DD-PBE0 on HSE06 geometries predicts that a vacancy of Zr in ZrSiO4 in I41/amd (charge -1, spin 1/2, about C1 symmetry, nucleus: Si with 4 O at 1.63 Å, 3.47 Å from the atom with the most spin) (remark: this charge is never the stable one; the state is in doubt) has a net spin on the atom (in its Voronoi cell) of 0.000 electrons.

HSE06 ΔSCF predicts that an In atom (bonded to 4 O at 2.04 to 2.32 Å and 1 Zn at 2.95 Å; 2.0 Å from the defect's centre; 7.0 Å into the amorphous In3GaZn2O8 from the interface) at an O vacancy (charge 0; 5.2 Å into the amorphous In3GaZn2O8 from the interface) in a stack of a-Al2O3/a-In3GaZn2O8 stack (remark: atoms' shifts narrowly missed their lab check; one small model of the interface) has a core-level In 3d binding-energy shift (relative to the same atom without the defect) of -0.26 eV.

optB88-vdW//rev-vdW-DF2 predicts that the dissociation of adsorbed H2O into adsorbed OH and H on I-precovered Mo(321) (6.3 I atoms per nm²) (1.11 nm² surface supercell) (remark: the same calculation in rev-vdW-DF2 missed its lab check on clean surfaces' barriers; any barrier to entering the layer is left out) has an energy of the transition state relative to the gas-phase reactant of -0.17 eV.

r2SCAN with a full core hole gives the O atom (of those within 4 Å) whose 1s level changes most at an O vacancy (charge +2) in amorphous In-Ga-Zn oxide (In:Ga:Zn = 1:1:2) (remark: such values missed their lab check; a learned potential made the glass; some sites aren't minima in HSE06; most sites include a lasting rearrangement of the glass) an onset of the O K-edge absorption (where the cross-section reaches 0.25 Mb, with 1 eV broadening, calibrated to ZnO's measured peak, mean over 35 sites) of 531.82 eV, an onset of the O K-edge absorption (where the cross-section reaches 0.25 Mb, with 1 eV broadening, calibrated to ZnO's measured peak, lowest of 35 sites) of 530.62 eV, an onset of the O K-edge absorption (where the cross-section reaches 0.25 Mb, with 1 eV broadening, calibrated to ZnO's measured peak, highest of 35 sites) of 532.76 eV, a scatter (1σ) of the onset of the O K-edge absorption (over 35 sites) of 0.53 eV, an onset of the O K-edge absorption (where the cross-section reaches 0.25 Mb, with 1 eV broadening, calibrated to ZnO's measured peak, mean over the 3 sites where it's bonded to 1 Ga and 2 Zn) of 531.77 eV and an onset of the O K-edge absorption (where the cross-section reaches 0.25 Mb, with 1 eV broadening, calibrated to ZnO's measured peak, mean over the 5 sites where it's bonded to 1 Ga and 3 Zn) of 532.42 eV.

optB86b-vdW predicts that Ga2SeTe (GaSe structure) bilayer, layers ordered Te-Ga-Ga-Se then Se-Ga-Ga-Te going up, under AbbA BccB → AbbA CaaC sliding (anion positions in capital letters, lowest atomic plane first) (remark: the same calculation in r2SCAN+rVV10 missed its lab check; sensitive to the choice of valence shells) has a width of a shear domain wall (Frenkel-Kontorova model) of 3.81 nm.

a mean-field microkinetic model on r2SCAN+rVV10//rev-vdW-DF2 (worse than guessing on published processes) gives thermally driven ALD of Rh on Rh(211) with (1,5-cyclooctadiene)(2,4-pentanedionato)rhodium followed by Si2H6 (doses: 10 Pa for 2 s then 100 Pa for 10 s, with 5 s purges, acac: acetylacetonate, cod: 1,5-cyclooctadiene) (remark: this model missed its lab check; every site acts as a step edge in the model; the precursor already loosens a ligand as it lands; the model has no sink for the precursor's carbon, so any that stays limits growth; saturation is unsure, as dense layers rebuild the surface; the slab's lower magnetic state isn't used; no growth of Rh, with solid RhSi favoured; that may be false, as this functional puts deposition too far uphill) a net Rh growth per cycle (100 °C) of 0.00 atoms/nm².

r2SCAN on HSE06 geometries gives Cu on Y's site in cubic Y2O3 in Ia-3 (charge +1, spin 1/2, on the Y site with 6 O at a mean 2.28 Å, about C1 symmetry, nucleus: Y with 6 O at 2.21 to 2.44 Å, 2.33 Å from the atom with the most spin) (remark: hardly checked against measurements for such a metal; the isotropic part lacks core polarization) an isotropic ⁸⁹Y hyperfine coupling a of 6.46 MHz and an axial ⁸⁹Y hyperfine coupling b (A∥ = a + 2b) of 0.19 MHz.

HSE06 on r2SCAN geometries gives an O atom (bonded to 1 Ga and 2 Zn; 2.54 Å from the defect) at interstitial H (charge -1; as H on metal; nearest metals Zn at 1.6 Å, Zn at 1.7 Å, Zn at 2.8 Å, Zn at 3.1 Å and Zn at 3.2 Å) in a-GaZnO (Ga:Zn = 1:5) (remark: such values missed their lab check; a learned potential made the glass; usually not the lowest form at this charge; includes a lasting rearrangement of the glass; the sign means little, as η is near 1) a quadrupole coupling C_Q of ¹⁷O of -4.33 MHz.

optB88-vdW//rev-vdW-DF2 gives the splitting of SiI3N(CH3)2* into N(CH3)2* and SiI3* on the scandium/silicon-terminated (010) face of ScSi (c the shortest axis, b the longest) (remark: the same calculation in rev-vdW-DF2 missed its lab check; it probably has a faster way to split; only an estimate, as no saddle converged; a reactant or product has no intact minimum) an energy of the transition state relative to the gas-phase reactant of -1.46 eV.

rev-vdW-DF2 predicts that the band of the antisymmetric Ru-O stretch of O bonded to C and three Ru (one mode per cell) at the reacting site after the step MeOH → OMe* + H* (MeOH dissociates at a bond to H) on ruthenium(0001) carrying a quarter monolayer of oxygen in hcp hollows, (2×2) (1.0 nm² supercell) (remark: not checked against measurements; the product may have lower forms) has an infrared intensity (per cell, field normal to the surface) of 0.2 km/mol.

HSE06 on r2SCAN+rVV10 geometries gives 2H-WSe2 (space group P63/mmc) doped with 2.0×10²¹ cm⁻³ vanadium occupying 12.5% of the tungsten sites (periodically doped bulk layered solid, neutral dopants, cell held at the pristine r2SCAN+rVV10 size and shape, no spin-orbit interaction) (remark: not checked against measurements) an energy of the conduction valley at 0.25 of the way from K to H relative to the band edge (undoped host) of 0.259 eV and a depth of the valence valley at K below the valence band edge (undoped host) of 0.192 eV.

r²SCAN gives 1.4×10²¹ cm⁻³ Be-doped InAlP2 (P-4m2 host, Al-site dopant fraction 12.5%) (non-SOC calculation, ordered alloy host at its undoped r2SCAN lattice constants, periodic neutral impurity array) (remark: the same calculation in HSE06 missed its lab check) an optical effective mass along c (undoped host with as many holes in rigid bands) of 0.723 m_e and an optical effective mass perpendicular to c (undoped host with as many holes in rigid bands) of 0.680 m_e.

HSE gives the Lu–W complex (Lu_Hf–W_Hf) in monoclinic HfO2 (charge -1, spin 1, about C1 symmetry, nucleus: Hf with 7 O at 2.05 to 2.25 Å, 3.41 Å from the atom with the most spin) (remark: hardly checked against measurements for such a metal; the isotropic part lacks core polarization) a principal ¹⁷⁷Hf hyperfine value (smallest in size) of 7.34 MHz, a principal ¹⁷⁷Hf hyperfine value (middle in size) of 7.82 MHz and a principal ¹⁷⁷Hf hyperfine value (largest in size) of 8.28 MHz.

r2SCAN+rVV10 gives P21/c Hf0.75Zr0.25O2 with 12.5% of the cations replaced by Gd, charge-balanced by O vacancies at 3.12% site concentration (relaxed lattice parameters and positions (zero stress), one Hf21Zr7Gd4O62 SQS, no configurational averaging) (remark: not checked against measurements) a Hill bulk modulus of 187 GPa and a Hill shear modulus of 90 GPa.

LC-ωPBE-D3(BJ)/SMD//B3LYP-D4 gives the aqueous hydrolysis of the Si-O bond of the silicon cluster model SiH2(SiH3)-OH (direct mechanism in pure water, no adduct, 3 extra explicit H2O, alternative to the lowest-energy path found) (remark: this method missed its lab check) a Gibbs energy barrier at 25 °C (largest rise from the reactants or any minimum reached first) of 94.1 kJ/mol.

HSE06 on r2SCAN geometries predicts that an O atom (bonded to 3 In and 1 Ga; 3.53 Å from the defect) at an O vacancy (charge 0; the missing O was bonded to 3 In and 2 Zn; nearest metals In at 1.5 Å, In at 2.3 Å, In at 2.4 Å, Zn at 2.4 Å and Zn at 2.5 Å) in amorphous oxide with a metal composition of In:Ga:Zn = 4:1:1 (remark: such values missed their lab check; a learned potential made the glass) has a quadrupole coupling C_Q of ¹⁷O of -3.05 MHz.

rev-vdW-DF2 gives the surface reaction Hf(NH3)Br3(ads) → Hf(HBr)(NH2)Br2(ads) on HfN(100) with Hf/N termination (remark: this method missed its lab check) an activation barrier from the adsorbed reactant of 1.67 eV.

rev-vdW-DF2 with HSE06 band edges gives Br on S's site in Ge4Se3S in P-1 (an ordered alloy, with the pure elements as reservoirs) (remark: not checked against measurements) a formation energy with Fermi level in mid gap of 0.43 eV and a most stable charge with Fermi level in mid gap of 1 e.

HSE06 band edges on the r2SCAN+rVV10 line-up gives a wurtzite-phase Al0.86B0.14N (0001) layer between two grounded Si-terminated NiSi2 (111) contacts (8 cation planes, ordered alloy with zigzag chains of the minority cation, fluorite-type NiSi2 strained to the film, abrupt single-domain model) (remark: this method missed its lab check; the electrode is strained by up to 5.8%; an electrode reconstructed) an electron barrier (interface that the polarization points away from) of 2.23 eV, an electron barrier (interface that the polarization points toward) of 2.94 eV, a hole barrier (interface that the polarization points away from) of 3.72 eV and a hole barrier (interface that the polarization points toward) of 3.01 eV.

r2SCAN on HSE06 geometries gives the F–Mg complex (F_O–Mg_Al) in sapphire (Al2O3) (charge -1, spin 1/2, about C1 symmetry, nucleus: Al with 5 O at 1.83 to 2.00 Å, 2.69 Å from the atom with the most spin) (remark: this charge is never the stable one; the isotropic part lacks core polarization) an isotropic ²⁷Al hyperfine coupling a of 203 MHz and an axial ²⁷Al hyperfine coupling b (A∥ = a + 2b) of 10.2 MHz.

r²SCAN predicts that He trapped at a vacancy of Zr in ZrN in Fm-3m (remark: not checked against measurements) has a log10 of the vacancies per host atom needed to trap half of the He (100 °C) of -45.9, a log10 of the vacancies per host atom needed to trap half of the He (400 °C) of -25.7 and a log10 of the vacancies per host atom needed to trap half of the He (800 °C) of -16.3.

HISS predicts that the Mg–F complex (Mg_Si–F_i) in 4H-SiC in P63mc, No. 186 (at the h site of Si, total magnetic moment 0 μ_B for q = -1 and 1 μ_B for q = -2, metastable configuration for q = -1) (remark: a lower electronic state was found; one charge is never the lowest (negative U); from an extrapolated curve; such values missed their lab check) has a relaxation energy (charge -2, from the geometry of charge -1) of 5.90 eV.

r2SCAN with semicore states gives an In atom (bonded to 7 O at 2.13 to 2.58 Å) in amorphous oxide with a metal composition of In:Ga:Zn = 2:1:2 (quenched sample no. 5, free of defects) (remark: such values missed their lab check, which had only other elements; a learned potential made the glass) a quadrupole coupling C_Q of ¹¹⁵In of -108 MHz.

r2SCAN-D4//ωB97X-D3(BJ) gives an intermediate complex in the gas-phase insertion reaction of NbF5 with SiHCl forming Nb(SiHClF)F4 (off-pathway species, S = 0, with both reactant-side and product-side bonds) (remark: not checked against measurements) an enthalpy at 298 K relative to the separated reactants of -92.7 kJ/mol.